DFT results

Calculations on MnFe2Ni3 (C2/m) (-1% biaxial strain in the (100) plane) with DFT (PBEsol) yield a cell parameter a of 10.59 Å, a length of lattice vector b of 3.463 Å, a c lattice constant of 7.804 Å, a density ρ of 8.867 g/cc, a mean nearest-neighbour distance of 2.444 Å and a min. Fe–1NN distance of 2.421 Å.
With PBEsol0, we obtain for orthorhombic ScPb2TaO6 (Amm2) (+1% [001] uniaxial strain, lateral dimensions fixed) a computed energy gap of 4.5 eV.
With DFT-LDA, we obtain for trigonal CsKHfF6 (P3m1) ((0001)-plane biaxial strain: -1.2%) a computed direct gap Eg,dir of 7.100 eV.
With DFT (PBE), we obtain for monoclinic Sr2MgB2O6 (C2/m) (+1.5% biaxial (010) strain at constant perpendicular cell length) (remark: doubtful) a mh* (harmonic average over directions) of 2.551 m_0.
Calculations on tetragonal Fe6CoPt5 (P4/mmm) with EAM (force field) yield a K0 of 188 GPa.
With DFT (PBEsol), we obtain for cubic lanthanum hexaboride (Pm-3m) (with the lattice vectors of CaB6) (remark: doubtful; without LO-TO splitting) a highest optical phonon frequency at Γ of 1292 cm⁻¹. Experiment gives unstrained LaB6 (Pm-3m) a highest zone-centre phonon of 1258 cm⁻¹ (A1g, highest Raman-active mode, Raman scattering).
With DFT (PBE), we obtain for Ba2SnTiO6 (P4/mmm) (+1% uniaxial strain along [100]) an atomic volume of 14 Å3/atom.
Calculations on PbCdSe2 (P3m1) with rSCAN (remark: doubtful: it includes the strain energy of another functional's geometry) yield a ΔEf of -0.6 eV atom⁻¹.
Calculations on hexagonal Ti3Si3N8 (P-6) with MACE-MPA-0 (machine-learned potential) yield an atomic volume of 12 Å3/atom.
Calculations on CsCl-type CsAu (Pm-3m) with r2SCAN+rVV10 yield a K0 of 17 GPa.
Calculations on Mg2Pb2Se3Te (P3m1) with PET-MAD-S 1.6 (machine-learned potential) yield a ΔEf of -0.9 eV atom⁻¹.
With PET-OMAD-S (machine-learned potential), we obtain for Ge7Si (C2/m) (-0.5% biaxial strain in the (001) plane) an energy difference ΔE with respect to the unstrained lattice of 0.469 meV atom⁻¹ and an average in-plane stress (tensile positive) of -0.695 GPa.